r2SCAN meta-GGA run on Al3Se2S2 (C2/m, No. 12) finished: calculated bandgap energy = 0.00 eV
r2SCAN meta-GGA run on Mg2GaPN4 (Pmn2_1, No. 31) finished: calculated bandgap energy = 3.12 eV